Calculated properties

Q: What does GGA-PBE give for Heusler TiFe₂Sn(110) in Fm3̄m, No. 225 (film thickness 6.3 Å) (remark: doubtful)?
A: The electron work function is 4.39 eV.

Q: What does GGA-PBEsol give for Ta₂NbP₃(010) in Amm2, No. 38 (film thickness 4.9 Å) (remark: doubtful: the cell's symmetry or starting geometry may have kept it from a lower structure)?
A: The electron work function is 4.38 eV.

Q: What does WC give for WMo₆(100) in C2/m, No. 12 (film thickness 9.0 Å)?
A: The electron work function is 4.07 eV.

Task: estimate the GGA-PBE result for NiMoP₂(101̄0) in P6₃/mmc, No. 194 (film thickness 5.8 Å).
Answer: electron work function 4.82 eV

Task: estimate the BLYP result for B₄N₂AsP(112̄0) in R3m, No. 160 (film thickness 4.5 Å) (remark: doubtful).
Answer: electron work function 4.90 eV

Q: What does r²SCAN give for a (110)-oriented film of TiTaSi₄ (roughly 8 angstroms thick, using the ordered phase's crystallographic axes)?
A: The electron work function is 4.21 eV.

Q: What does r²SCAN give for a (112̄0)-oriented film of Ca₂N (around 9 Å in thickness)?
A: The electron work function is 2.25 eV.

Q: What does rev-vdW-DF2 give for a 2D form of GeSb₂Se₄ in R3m, No. 160 (layer count 2) (remark: doubtful)?
A: The electron work function is 4.69 eV.

Q: What does GGA-PBEsol give for NaCrSe₂(112̄0) in R3̄m, No. 166 (film thickness 3.7 Å)?
A: The electron work function is 4.01 eV.

When Co (fcc, Fm-3m) is measured, the work function is 5 eV.
Q: What does PW91 give for beta-Co(001) (film thickness 15.6 Å)?
A: The electron work function is 4.28 eV.

Q: What does MS2 give for VCoSi(100) in Pnma, No. 62 (film thickness 8.8 Å)?
A: The electron work function is 4.82 eV.

Q: What does GGA-PBEsol give for TiNbO₄(100) in I4̄m2, No. 119 (film thickness 7.9 Å)?
A: The electron work function is 4.06 eV.

Q: What does r2SCAN+SOC give for LiPt₂Sn(101̄0) in P6₃/mmc, No. 194 (film thickness 7.8 Å)?
A: The electron work function is 4.47 eV.

Q: What does GGA-PBE give for TiSnAs₂Te₂(100) in Imm2, No. 44 (film thickness 7.3 Å)?
A: The electron work function is 4.58 eV.

Task: estimate the PBE+D3(BJ) result for a 2D form of VSSe in P3m1, No. 156 (layer count 4) (remark: doubtful).
Answer: electron work function 4.91 eV

Experimentally, TiN (Fm-3m) has a work function of 4.5 eV.
Q: What does r²SCAN give for TiN(001) (film thickness 4.2 Å)?
A: The electron work function is 2.59 eV.

Task: estimate the GGA-PBEsol result for a (100)-oriented film of K₂Au₃ (around 7 Å in thickness).
Answer: electron work function 3.22 eV

Task: estimate the WC result for a (101̄0)-oriented film of Ag (around 7 Å in thickness).
Answer: electron work function 4.40 eV

Q: What does GGA-PBE give for LaY(112̄0) in P3m1, No. 156 (film thickness 3.7 Å)?
A: The electron work function is 2.78 eV.

Task: estimate the GGA-PBE result for Sb substituting for Te in a sheet of WSTe (14.3% Sb) (remark: doubtful).
Answer: electron work function 5.49 eV

Task: estimate the GGA-PBEsol result for a (010)-oriented film of TiMo (t_film ≈ 9 Å, surface ∥ parent {110}_cubic).
Answer: electron work function 4.72 eV

Task: estimate the GGA-PBEsol result for a (11-20) film of MoP (about 10 Å thick, with C for the outermost P).
Answer: electron work function 4.16 eV

Q: What does LDA give for B2 TiRu(110) (film thickness 12.9 Å)?
A: The electron work function is 4.72 eV.

Task: estimate the r²SCAN result for the point defect Bi_Se⁰ in a sheet of BiSbSeTe₂ (supercell size: 20 atoms).
Answer: electron work function 5.12 eV

Task: estimate the r²SCAN result for a (112̄0)-oriented film of MoC (approx. thickness 7 Å, P instead of the outermost C).
Answer: electron work function 4.52 eV

Task: estimate the vdW-DF result for the point defect Vac_Se⁰ (next to 1 Ta and 2 W) in a sheet of TaWSe₄ (supercell size: 36 atoms).
Answer: electron work function 5.44 eV

Q: What does r2SCAN+rVV10 give for a 2D form of TaMoSe₃S (remark: doubtful)?
A: The electron work function is 5.72 eV.

Task: estimate the GGA-PBE result for B1 ScS(110) (film thickness 14.6 Å).
Answer: electron work function 3.10 eV

Task: estimate the GGA-PBE result for the (100) surface of Cu2Sb-type MnAlGe in P4/nmm (3.9 Å film).
Answer: electron work function 4.38 eV

Q: What does MS2 give for monoclinic CoGe(100) (film thickness 17.1 Å)?
A: The electron work function is 4.57 eV.

Q: What does r²SCAN give for CoPd₂Ni(110) in Pmm2, No. 25 (film thickness 6.4 Å)?
A: The electron work function is 4.94 eV.

Task: estimate the GGA-PBEsol result for the point defect Sb_Se (next to 2 Mo and 1 W) in a sheet of ordered W₀.₅Mo₀.₅Se₂ (1/24 substitution).
Answer: electron work function 5.16 eV